First-principles data

Crystal	Case	Functional	Remark	Cluster binding energy per atom vs. separated adatoms on the surface (positive = bound) [eV]
Ta_3 adsorbed on pristine β-Si3N4(0001)	lowest form found, unreacted with the surface	GGA-PBEsol	the same calculation in r2SCAN+rVV10 missed its lab check; the intact adatom is only metastable; rests on an intact structure that is metastable against reacting with the surface; the surface is metastable, as it has a lower form	-0.73